| crystal | space group | case | theory | coherence fraction κC/κL at 300 K (MLIP, BTE) [%] | four-phonon scattering rate normalized to the total rate for heat-carrying phonons at 300 K (BTE with MLP force constants) [%] | phonon mean free path at which the normalized cumulative κL reaches 0.5 (BTE with an MLFF, T = 300 K) [nm] | κ_lat (a axis, 300 K, MLIP-BTE) [W/(m K)] | κL along b at 300 K (BTE, MLIP) [W/(m K)] | c-axis lattice thermal conductivity at 300 K from the Boltzmann transport equation with a machine-learned potential [W/(m K)] |
|---|---|---|---|---|---|---|---|---|---|
| Mg2BeN2 | R-3m | temperature: 300, grain: 20 | Boltzmann equation in PET-MAD, on a structure that the potential relaxed and DFT didn't | 0.40 | 3.9 | 67.1 | 42.98 | 42.98 | 43.40 |